Calculated properties

compound, space group, system, functional, remark, result
pristine W(110), -, "surface W atom (bonded to 10 W, and to Cl and Al of the adsorbate; 0.1 Å above the adsorbate-free surface's top heavy atom) beside the adsorbed product of the step AlCl3 → AlCl2* + Cl*, adsorption density 0.88 nm⁻²", r²SCAN ΔSCF on r²SCAN+rVV10 geometries, "its lab check passed, but had no case like this; the product may have lower forms", "binding energy of the W 4f7/2 photoemission line (zero at the Fermi level, calibrated using one measured line) 31.35 eV; W 4f7/2 core-level shift with respect to the substrate line -0.04 eV; initial-state term of ΔEB(W 4f7/2) relative to the substrate line 0.12 eV; screening component of the substrate-referenced tungsten 4f7/2 binding-energy shift -0.16 eV"
wurtzite Zn0.67Mg0.33O with La on 4.17% of the cation sites and compensating vacancies on 2.08% of the cation sites, -, "stress-free, one quasi-random Zn29Mg16La2O48 cell, lowest unconstrained path found for polarization reversal in 48 formula units", r²SCAN+rVV10, not checked against measurements, ΔEsw (switching barrier) 37.9 meV per formula unit
non-crystalline In–Ga–Zn oxide with [In]:[Ga]:[Zn] = 1:2:1, -, "Ga atom (bonded to 4 O; to 5 O without the defect; 2.35 Å from the defect) at an O vacancy (charge +2; the missing O was bonded to 1 In and 2 Ga; nearest metals Ga at 2.1 Å, Ga at 2.3 Å, In at 3.2 Å, In at 3.4 Å and Ga at 3.5 Å)", HSE06 on r²SCAN geometries, such values missed their lab check; a learned potential made the glass; the structure isn't a minimum in HSE06; includes a lasting rearrangement of the glass, C_Q(⁷¹Ga) 35.6 MHz
bare Re(0001), -, "ordered monolayer of the carboxylic acid C7H6O2 (R-COOH → RCOO* + ½ H2, R = phenyl), 5.08 molecules per nm², 2 per cell", rev-vdW-DF2, not checked against measurements, energy change per molecule on reaction of the gas with the uncoated surface (negative if energy is released) -1.86 eV; energy change per unit area on reaction of the gas with the uncoated surface (negative if energy is released) -9.4 eV/nm²; WF of the uncoated surface 5.28 eV
α-quartz SiO2, -, "C(O)-K(i) associate, charge +1, spin 1, about C1 symmetry, nucleus: O with 2 Si at 1.61 to 1.62 Å, 2.71 Å from the atom with the most spin", DD-PBE0 on HSE06 geometries, -, ¹⁷O A_iso -9.71 MHz; ¹⁷O dipolar hyperfine coupling T (A∥ = a_iso + 2T) -2.92 MHz; quadrupolar coupling constant χ of oxygen-17 -5.58 MHz; net spin within the atom's Voronoi cell 0.039 electrons
a single Ru adatom on monolayer 1T-HfSe2, -, -, transition-state theory on rev-vdW-DF2, "the same calculation in r2SCAN+rVV10 missed its lab check on barriers; assumes that the spin changes freely along the path; the prefactor is assumed, and may be tenfold off", k_hop per path along the easiest direction (T = 25 °C) 1500 s⁻¹; k_hop per path along the easiest direction (T = 100 °C) 160000 s⁻¹; k_hop per path along the easiest direction (T = 250 °C) 3.6e+07 s⁻¹; k_hop per path along the easiest direction (T = 400 °C) 7.7e+08 s⁻¹
monoclinic HfO2, P21/c, "Ti(Hf)-Li(i) associate, total spin moment of 0 μB in the +1 charge state and 1 μB in the 0 charge state", HSE06, such values missed their lab check, "ΔE_rel at q = +1, initial geometry q = 0 1.01 eV; Huang–Rhys S of the final charge state +1 after a vertical transition at the geometry of charge state 0 24; effective vibrational energy ħΩ of the charge +1 state along the +1/0 configuration coordinate 36 meV; ΔE_rel at q = 0, initial geometry q = +1 1.12 eV; Huang–Rhys S of the final charge state 0 after a vertical transition at the geometry of charge state +1 27; effective vibrational energy ħΩ of the charge 0 state along the +1/0 configuration coordinate 35 meV"
amorphous-phase Y2Si2O7, -, "one Kr atom, at one cell's bottleneck, in a ring of 2 Y, 3 Si and 5 O atoms, centred 1.69 Å from the nearest atom of the undisturbed glass, closest contact Kr to O 2.53 Å", r²SCAN+rVV10, not checked against measurements; a learned potential made the glass; bonds of the glass change, "activation energy for permeation, from the gas phase to the top of the easiest path through the glass 3.79 eV; migration energy Em (deepest site to the peak of the lowest-barrier path across the glass) 3.05 eV; zero-point vibrational energy correction to the permeation barrier height 0.02 eV"
Si, -, "S(Si)-Sb(Si) associate, charge 0, spin 1/2, about C3v symmetry, nucleus: Si with 4 Si at 2.35 to 2.36 Å, 3.86 Å from the atom with the most spin, mean of 3 alike", PBEsol on HSE06 geometries, the cell is far too small for this state; the isotropic part lacks core polarization, ²⁹Si Fermi contact term -15.4 MHz; A_dip(²⁹Si) (A∥ = A_iso + 2A_dip) -0.56 MHz
"silicon oxycarbide (amorphous, 9 at% C, 0 at% H, model formula Si42C10O64)", -, "reaction Si-C + HCl → Si-Cl + H-C of one molecule with one Si-C bond, cleavage of one 1.97 Å bond chosen for a low-lying transition state, between an attacked Si bonded to 2 O and 2 C and a leaving C bonded to 4 Si at 84°, 104° and 129° to the cleaved bond", PBE0-D3(BJ) on r²SCAN+rVV10 geometries, the same calculation in r2SCAN+rVV10 missed its lab check on reaction energies; the glass is a bond-switching model, energy of the product minus that of the free molecule plus the empty glass 0.23 eV
ordered Mg0.5Zn0.5O, Pmc21, "La(Mg), ordered alloy, at the chemical-potential limit that minimizes the defect formation energy, μ_La = -4.26 eV and μ_Mg = -2.66 eV referenced to the elements", r²SCAN with HSE06 band edges + a hydrogenic model with r²SCAN's band mass, the host itself is unstable; the chemical potentials are unsure; not converged with the cell's size; not checked against measurements, charge-state 0 formation energy (EF at the VB maximum) 1.87 eV
VN, P-6m2, "Zr in solid solution, chemical potentials bounded by the elemental phases or spontaneous vacancy formation, competing compounds not considered", PBEsol on r²SCAN geometries, the same calculation in r2SCAN missed its lab check; this route is in doubt, "activation energy for V-vacancy-mediated diffusion at equilibrium under V-rich conditions, referenced to the most stable site 6.80 eV; equilibrium activation energy for diffusion by the V vacancy mechanism, relative to its most stable site (N-rich limit) 4.04 eV"
polar orthorhombic (Pca21) ZrO2 with La on 6.25% of the cation sites and Ta on 6.25% of the cation sites, -, "clamped to the polar phase's (001) plane at 0% biaxial strain, in its own lowest orientation, one quasi-random Zr28La2Ta2O64 cell", r²SCAN+rVV10, -, volume per cation 34.48 Å3; mean of the two in-plane normal stresses (positive in tension) 0.0 GPa
clean α-Al2O3(0001), -, "surface O atom (bonded to 2 Al, and to B of the adsorbate; 0.3 Å above the adsorbate-free surface's top heavy atom) beside the adsorbed product of the step BCl3 → BCl2* + Cl*, adsorption density 0.73 nm⁻²", r²SCAN ΔSCF on r²SCAN+rVV10 geometries, "its lab check passed, but had no case like this; the product may have lower forms", "EB(O 1s) (adsorbate-free surface E_vac = 0, calibrated to one experimental line) 538.61 eV; O 1s core-level shift with respect to the substrate line 3.28 eV; initial-state term of ΔEB(O 1s) relative to the substrate line 2.96 eV; screening component of the substrate-referenced oxygen 1s binding-energy shift 0.32 eV"
intermediate of the gas-phase ligand exchange Ir(acac)(cod) + AlCl3 → Ir(cod)Cl + Al(acac)Cl2, -, "singlet, with both the old and the new bonds; acac: acetylacetonate, cod: 1,5-cyclooctadiene", ωB97X-D3(BJ), -, Al–O distance (bond formed in the reaction) 1.88 Å; Al-O MBO (bond formed on reaction) 1.23
Ni2Si, Pnma, "V_Ni–S complex, energetically most favorable Ni site, S adjacent to 8 Ni, one Si atom leaving its site to form the antisite Si_Ni", r2SCAN, -, Bader charge on S -0.67 e; S Bader volume 13.0 Å3
non-crystalline In–Ga–Zn oxide with [In]:[Ga]:[Zn] = 3:2:1, -, "Zn atom (neighbours O at 1.94, 1.99, 2.08 and 2.17 Å; H at 1.85 Å; nearest metal In at 3.08 Å; 1.85 Å from the defect) at interstitial H (charge -1; as H on metal; nearest metals Zn at 1.8 Å, In at 1.9 Å, Ga at 2.6 Å, Ga at 3.0 Å and In at 3.0 Å)", r2SCAN, "such values missed their lab check; a learned potential made the glass; usually not the lowest form at this charge; the sign means little, as η is near 1", ⁶⁷Zn C_Q -19.4 MHz; asymmetry parameter η of the electric field gradient tensor 0.89
surface reaction Al(CH3CH(CH2)CH3)(CH2CHCH2)(ads) → Al(CH2CHCH2)(ads) + CH3CH(CH2)CH3(ads) on the Al termination of NiAl(100), -, -, RPBE//rev-vdW-DF2, this method puts whole depositions too far uphill, "surface reaction energy ΔE, each adsorbate in its own cell 0.06 eV"
Re_2 cluster on the clean TaC(100) surface, -, "most stable structure located, not reacted with the substrate", RPBE, the same calculation in r2SCAN+rVV10 missed its lab check, "average adatom–adatom binding energy per atom of the cluster, isolated-adatom reference (positive = attractive) 0.99 eV; energy to remove one atom from the cluster as an isolated adatom 1.98 eV; E_form per atom (vs. bulk metal) 2.43 eV; Eb = (E_slab + n E_atom − E_cluster/slab)/n 4.62 eV"
"substrate-free Hf0.5Zr0.5O2 film 8 cation layers thick, cut parallel to the (112) plane of the tetragonal P42/nmc crystal", -, "indexing cell: 3.6 × 3.6 × 5.2 Å, cation order: alternating Hf/Zr planes, HCl coverage: 3 per 37 Å² cell on each face", r²SCAN+rVV10, not checked against measurements; it may have no barrier to the lower form; sensitive to the arrangement of H; only metastable, mean Bader charge of the cations in cation layer 1 from the higher-vacuum-level face 2.64 e; mean Bader charge of the cations in cation layer 2 from the higher-vacuum-level face 2.65 e; mean Bader charge of the cations in cation layer 3 from the higher-vacuum-level face 2.70 e; mean Bader charge of the cations in cation layer 4 from the higher-vacuum-level face 2.67 e; mean Bader charge of the cations in cation layer 5 from the higher-vacuum-level face 2.69 e; mean Bader charge of the cations in cation layer 6 from the higher-vacuum-level face 2.67 e
thermal ALD of Ir on Ir(111) using Ir(CH2CHCH2)3 and N2O, -, "doses: 10 Pa for 2 s then 100 Pa for 10 s, with 5 s purges", a mean-field microkinetic model on r²SCAN+rVV10//rev-vdW-DF2 (worse than guessing on published processes), "this model missed its lab check; the precursor already loosens a ligand as it lands; the model has no sink for the precursor's carbon, so any that stays limits growth; self-limited growth", net growth per cycle (GPC) of Ir at 300 °C 2.9 atoms/nm²
"F-saturated 4H-SiC(000-1), where each top C atom holds one F", -, "etch step F(g) → F (on its neighbour Si), with the surface's C-Si parted (the first reaction of F• near the C-Si back bond of (*Si)3CF), cell area 0.98 nm²", RPBE//r²SCAN+rVV10, r2SCAN+rVV10 missed its lab check on barriers; another bond may react more easily; on the hexagonally stacked one of this polytype's two terraces; semilocal DFT tends to lower or remove radicals' barriers, activation barrier relative to the adsorbed state 0.21 eV; energy of the TS referenced to the separated reactants 0.11 eV; activation barrier in the reverse direction 1.97 eV
CH3OH(a) → CH2OH(a) + H(a) on the Al-terminated (10-11) face of Ni2Al3, -, -, harmonic transition-state theory on optB88-vdW//rev-vdW-DF2, the same calculation in rev-vdW-DF2 missed its lab check on barriers, log10 of the forward rate constant in s⁻¹ at 200 °C -1.6; log10 of the forward rate constant in s⁻¹ at 300 °C 0.7; log10 of the forward rate constant in s⁻¹ at 400 °C 2.3; log10 of the reverse reaction rate per site in s⁻¹ at unit coverages and 300 °C -4.6; log10 of the reactive sticking probability at 300 °C -7.4
zircon-type HfSiO4, -, "B(Si), total spin moment of 2 μB in the +1 charge state and 1 μB in the 0 charge state", HSE06, the same atoms are lower as another defect, trap level Et − Ev (+/0) 0.66 eV; trap depth Ec − Et (+/0) 6.58 eV
an adlayer of TiCp on Si/Ti-terminated Ti5Si3(0001), -, 1.44 nm² cell, r²SCAN+rVV10//rev-vdW-DF2, "not checked against measurements; at best metastable in rev-vdW-DF2; run without spin, with rev-vdW-DF2's change with spin added", "mean energy of formation per adsorbate from Ti(s), CH4(g) and H2(g) at 4.9 per nm² 4.87 eV"
anatase (TiO2), -, "vanadium incorporated on the Ti sublattice, total spin moment of 0 μB in the +1 charge state and 1 μB in the 0 charge state", r2SCAN, such energies were too low in their lab check, "E_opt (vertical), electron photoionization to the conduction band from charge 0 1.46 eV"
antipolar orthorhombic (Pbca) HfO2 with uncompensated vacancies on 3.12% of the O sites, -, "clamped to the polar phase's (001) plane at +2% biaxial strain, in its own lowest orientation, Hf32O62 cell", r²SCAN+rVV10, not checked against measurements, smallest pseudocubic lattice constant 4.908 Å; intermediate edge length of the pseudocubic cell 5.115 Å; longest edge of the pseudocubic cell 5.335 Å
2H-WSe2, -, "P(Se), 2H polytype, at the measured lattice, charge 0, C3v symmetry, local vibrational mode: the 2nd highest of 2, mainly a stretch of W-P, degenerate", RPBE, -, harmonic frequency 341 cm⁻¹
"clean NiSi(010) (Pnma setting, b the shortest axis)", -, "intact adsorbed Zr(NEtMe)4, adsorption density 0.44 nm⁻²", r²SCAN on r²SCAN+rVV10 geometries, "the thin slab distorts; the surface is metastable, as it has a lower form; partly dissociated, with a bond stretched by over 18%", work function after adsorption 3.65 eV
amorphous Ga-Zn mixed oxide with a molar Ga-to-Zn ratio of 1:5, -, "Zn atom (bonded to 4 O; 3.62 Å from the defect) at interstitial H (charge -1; as a hydroxyl; nearest metals Zn at 2.3 Å, Zn at 2.3 Å, Ga at 2.4 Å, Zn at 2.4 Å and Zn at 2.6 Å)", r2SCAN, "not checked against measurements; a learned potential made the glass; it may ionize in a larger cell; metals trap two of the electrons, and in HSE06 such forms are almost never as stable as charge +1; without the cell's charged background, about 0.2 eV higher per unit of positive charge; with the core hole its sign may differ", "initial-state Zn 1s core-level binding energy shift relative to the Zn average in the defect-free film -0.24 eV; ΔEB(Zn 1s, initial state) with respect to the same site in the defect-free cell 0.06 eV"
clean hexagonal La2O3(0001) slab, -, "ordered monolayer of the thiol C10H5F17S (R-SH → RS* + H*, R = 1H,1H,2H,2H-perfluorodecyl, H* on a surface anion), packing density 3.74 molecules/nm², 2 per supercell", BEEF-vdW on rev-vdW-DF2 geometries, this kind of calculation missed its lab check; such changes were mostly too negative; includes a rearrangement of the surface, "ΔΦ (vacuum level shift, no band bending) 1.44 eV"
InP, -, "Rh(In), total spin moment of 2 μB in the 0 charge state and 3 μB in the -1 charge state", r2SCAN, "the spin is unsure; from an extrapolated curve; such barriers missed their lab check, and real ones can be far lower", "Eb,p (classical, CC diagram, q = -1 before capture) 0.57 eV"